First-principles data

Task: estimate the Boltzmann equation in r2SCAN+rVV10 result for tetragonal VTe4 (P4/mcc, tetragonal) (remark: without scattering by spins).
Answer: 300 K lattice thermal conductivity (LTC) in the lowest-κ direction from r2SCAN Boltzmann transport calculations 3.63 W/m-K and lattice thermal conductivity (κxx + κyy + κzz)/3 at room temperature (r2SCAN, BTE) 4.92 W/m-K